DFT results

| Crystal | Symmetry | System | Theory | Remark | Result |
|---|---|---|---|---|---|
| Ca2Cu5Al2 | P4/mmm, No. 123 | - | HSE06 hybrid DFT | - | computed VBM–CBM gap 0.00 eV |
| LuVPO | Pmma, No. 51 | - | r2SCAN meta-GGA | doubtful | me* 0.87 m₀ |
| Ruddlesden–Popper Sr3V2O7 | I4/mmm, No. 139 | - | GGA-PBEsol | - | density of states N(E) averaged over approximately EF ± 0.4 eV 0.302 states/eV per atom; spin polarization around the Fermi energy 2.55 %; maximum site-projected spin moment 0.070 μ_B |
| KLiMnCl6 | P312, No. 149 | - | HSE06 hybrid DFT | doubtful | hole eff. mass (directional harmonic avg.) 5.885 m₀ |
| fcc Fe | Fm-3m | -1.5% uniaxial strain along [110] | MACE-MPA-0 (machine-learned potential) | - | strain energy 1.287 meV/atom; uniaxial stress σ (positive in tension) -2.882 GPa |
| Li2CdSiSe3Te | Cm, No. 8 | - | PBEsol+U | - | hole eff. mass (directional harmonic avg.) 0.909 m₀ |
| Co4Cu3 | I4/mmm | -3% uniaxial strain along [100], other dimensions held | HSE06 hybrid DFT | - | computed VBM–CBM gap 0.00 eV |
| TlSe-type In0.5Ga0.5Te | - | (100)-plane biaxial strain: -3%, cell clamped out of plane | MACE-MPA-0 (machine-learned potential) | - | strain energy 12.78 meV/atom; average in-plane stress (σxx + σyy)/2 (tensile > 0) -2.339 GPa |
| FeTlO3 | R-3 | +1.5% shear strain between [1-100] and [11-20] | r2SCAN meta-GGA | - | maximum site-projected spin moment 2.416 μ_B; strain energy 0.480 meV/atom; τ 0.709 GPa |
| vanadium carbide | P-6m2, No. 187 | - | HSE06 hybrid DFT | - | compression modulus 305 GPa |
| ordered TiSe0.75Te1.25 | Cm, No. 8 | - | rev-vdW-DF2 | - | density of states N(E) averaged over approximately EF ± 0.4 eV 0.690 states/eV per atom |
| Na2TlPTe4 | I-42m, No. 121 | - | r2SCAN meta-GGA | - | mean atomic volume 34.8 A^3/atom |